MoIr2Co (Cmcm, orthorhombic), neutral antisite Ir on the Mo sublattice (Ir_Mo), 32-atom cell, chemical potentials of the pure elements / r2SCAN (remark: doubtful: the cells may be in different spin or electronic states, so their differences needn't come from the stated change) / energy of formation 0.28 eV
zirconium tetrafluoride (ZrF4), neutral F monovacancy (V_F) in a sheet, 40-atom cell, Zr-rich growth conditions / optB88-vdW (remark: doubtful: it includes the strain energy of another functional's geometry) / energy of formation 1.24 eV
ScIn2GaO6 (Cm), neutral In vacancy (site 2 of 2), 30-atom cell, from the pure elements / MACE-MPA-0+D3(BJ) (machine-learned potential) / energy of formation 7.93 eV
ordered ZnS0.25Te0.75 (Amm2, orthorhombic), neutral S monovacancy (V_S), 32-atom cell, chemical potentials of the pure elements / PBEsol / energy of formation 3.55 eV
Ti4TaRu3Cu2 (Cm, monoclinic), neutral Ti monovacancy (V_Ti) (site 1 of 4), 30-atom cell, chemical potentials of the pure elements / r2SCAN / energy of formation 2.77 eV
PdNi2Ag3In9 (P3m1), neutral In vacancy (next to 3 Ag, 6 In, 1 Ni and 1 Pd), 45-atom cell, from the pure elements / r2SCAN / energy of formation 1.02 eV
Ge11Si (Pm), neutral Si vacancy, 48-atom cell, Si-rich / MACE-MPA-0 (machine-learned potential) / energy of formation 1.77 eV
TaCuGe2 (P4/nmm, tetragonal), neutral antisite Cu on the Ta sublattice (Cu_Ta), 32-atom cell, chemical potentials of the pure elements / r2SCAN / energy of formation 2.25 eV
β-UCdO4, neutral antisite U on the Cd sublattice (U_Cd), 24-atom cell, chemical potentials of the pure elements / mBEEF (remark: doubtful: it includes the strain energy of another functional's geometry) / energy of formation -5.55 eV
Sc2Co2Si (C2/m, monoclinic), neutral Sc monovacancy (V_Sc), 35-atom cell, chemical potentials of the pure elements / PBEsol / energy of formation 3.28 eV
Zr2NiAl8 (P4/mmm, tetragonal), neutral Zr self-interstitial (Zr_i), 44-atom cell, chemical potentials of the pure elements / optB88-vdW (remark: doubtful: it includes the strain energy of another functional's geometry) / energy of formation 0.37 eV
tetragonal ZrOS (P4/nmm), neutral Zr vacancy, 24-atom cell, from the pure elements / r2SCAN / energy of formation 11.46 eV
Pt2AgGa2 (P4/mbm, tetragonal), neutral Pt monovacancy (V_Pt), 30-atom cell, chemical potentials of the pure elements / r²SCAN+SOC (remark: doubtful: it includes the strain energy of another functional's geometry) / energy of formation 1.54 eV
GaAl5As4Sb2 (P3m1, trigonal), neutral As monovacancy (V_As) (site 3 of 4), 48-atom cell, chemical potentials of the pure elements / LDA (remark: doubtful: it includes the strain energy of another functional's geometry) / energy of formation 3.93 eV
LaFe3Ge2 (P63/mmc, hexagonal), neutral interstitial O atom (O_i), 36-atom cell, chemical potentials of the pure elements / r2SCAN (remark: doubtful: the cell's symmetry or starting geometry may have kept it from a lower structure) / energy of formation -3.49 eV
HfTiZnGa (I-4m2, tetragonal), neutral Hf monovacancy (V_Hf), 32-atom cell, chemical potentials of the pure elements / MACE-MPA-0 (machine-learned potential) / energy of formation 1.85 eV
Y4Pd3Cu (Pmm2, orthorhombic), neutral Pd self-interstitial (Pd_i), 32-atom cell, chemical potentials of the pure elements / LDA (remark: doubtful: it includes the strain energy of another functional's geometry) / energy of formation -0.67 eV
CaNi3O4 (Pm-3n, cubic), neutral Ca monovacancy (V_Ca), 32-atom cell, chemical potentials of the pure elements / r²SCAN+rVV10 / energy of formation 6.72 eV
Cu2HgSiSe4 (I-42m, tetragonal), neutral antisite Si on the Cu sublattice (Si_Cu), 32-atom cell, chemical potentials of the pure elements / PET-OMAD-S (machine-learned potential) / energy of formation 1.75 eV
ordered Mg0.5Zn0.5O (P2/m, monoclinic), neutral O monovacancy (V_O) (next to 5 Mg and 1 Zn), 32-atom cell, chemical potentials of the pure elements / HSE06 (remark: doubtful: it includes the strain energy of another functional's geometry) / energy of formation 6.17 eV
Nb2VPd9 (P4/mmm), neutral Pd vacancy (site 3 of 4), 24-atom cell, from the pure elements / PET-OMat-S (machine-learned potential) / energy of formation 2.17 eV
ordered Ga0.125Al0.875Sb (Cm, monoclinic), neutral Sb monovacancy (V_Sb) (site 4 of 8), 32-atom cell, chemical potentials of the pure elements / r²SCAN+D3(BJ) / energy of formation 3.63 eV
AgCuIn4 (Cccm), neutral Ag-on-Cu antisite, 36-atom cell, from the pure elements / PBEsol / energy of formation -0.12 eV
Ca3Au8Sn3 (P-1, triclinic), neutral Au monovacancy (V_Au) (10-fold site), 28-atom cell, chemical potentials of the pure elements / LDA (remark: doubtful: it includes the strain energy of another functional's geometry) / energy of formation 1.07 eV
La2RhSi3 (P6/mmm), neutral Si interstitial, 24-atom cell, from the pure elements / PBEsol / energy of formation 1.34 eV
PdAu3Cu3Sn5 (Cm, monoclinic), neutral Cu monovacancy (V_Cu) (next to 1 Au, 1 Cu, 1 Pd and 5 Sn), 36-atom cell, chemical potentials of the pure elements / r²SCAN+SOC (remark: doubtful: it includes the strain energy of another functional's geometry) / energy of formation 0.37 eV
PbOsO3 (I41/amd, tetragonal), neutral Os monovacancy (V_Os), 40-atom cell, chemical potentials of the pure elements / HSE06 (remark: doubtful: it includes the strain energy of another functional's geometry) / energy of formation 2.41 eV
NbV2Ga2 (P4/mbm, tetragonal), neutral antisite vanadium on the Nb sublattice, 30-atom cell, chemical potentials of the pure elements / vdW-DF-cx (remark: doubtful: it includes the strain energy of another functional's geometry) / energy of formation 0.43 eV
InAl2BN4 (P-42m, tetragonal), neutral In monovacancy (V_In), 32-atom cell, chemical potentials of the pure elements / PBEsol+D3 (remark: doubtful: it includes the strain energy of another functional's geometry) / energy of formation 4.45 eV
LaTi2Rh2 (I4/mmm), neutral Ti vacancy, 25-atom cell, from the pure elements / HSE06 (remark: doubtful: it includes the strain energy of another functional's geometry) / energy of formation 2.41 eV
Mg2SnSiN4 (P21, monoclinic), neutral Mg monovacancy (V_Mg) (site 2 of 2), 32-atom cell, chemical potentials of the pure elements / MACE-MPA-0 (machine-learned potential) / energy of formation 5.36 eV
Sr3TaTi2O9 (P-3m1), neutral Sr vacancy (site 2 of 2), 30-atom cell, from the pure elements / SOGGA (remark: doubtful: it includes the strain energy of another functional's geometry) / energy of formation 3.87 eV